Computed values

(100) Au2InZn2 surface in #127, 3.9 Å slab | DFT-PBEsol | theoretical band gap: 0.00 eV
(010) ordered Sc0.6In0.2Ga0.2N surface in #44, 9.0 Å slab | DFT-HSE06 | theoretical band gap: 2.07 eV
Pt5NiCu6 in Immm, (001) surface, 5.7 Å film | DFT-HSE06 | theoretical band gap: 0.00 eV
NiRhTa5V in #25 | DFT-PBEsol | theoretical band gap: 0.00 eV
H2HfSe in #166, two-dimensional crystal, number of layers: 3 | HSE06+D3 | theoretical band gap: 1.34 eV
MnTa, (110)-oriented slab, thickness ≈ 13 Å, Co substituted for the outermost Mn | DFT-HSE06 | theoretical band gap: 0.00 eV
Ba4CuZn in P4/mmm | optB86b-vdW | theoretical band gap: 0.00 eV
CoAlCl6 in C2, sheet, 2 layers | GW (G0W0 from r2SCAN) | theoretical band gap: 4.47 eV
(010) alpha-ruthenium tetraphosphide surface, 4.7 Å slab | DFT-HSE06 | theoretical band gap: 0.98 eV; vs experimental value: bulk RuP4 (r, CdP4 type, P21/c): band gap = 0.38 eV (powder, 300 to 500 K, thermal gap, twice the resistivity activation energy, resistivity vs temperature)
Sr2CaAu2 in P4/mbm, (100) surface, 12.1 Å film | BLYP | theoretical band gap: 0.00 eV
Pd2SeS3 in Pc, sheet, 1 layer | rVV10 | theoretical band gap: 0.68 eV
(001) ScSe2 surface in #12, 15.7 Å slab | DFT-HSE06 | theoretical band gap: 1.51 eV
(11-20) Ge3HfLa surface in #194, 12.8 Å slab | DFT-PBEsol | theoretical band gap: 0.00 eV
PdPt8, (110)-oriented slab, slab thickness ca. 12 Å, Miller indices {100} referred to the underlying cubic lattice | HSE12s | theoretical band gap: 0.00 eV
Co6HfSi6Ti2 in #69 | DFT-HSE06 | theoretical band gap: 0.00 eV
ZrSHCl in R3m, sheet, 2 layers | r2SCAN+D3(BJ) | theoretical band gap: 1.20 eV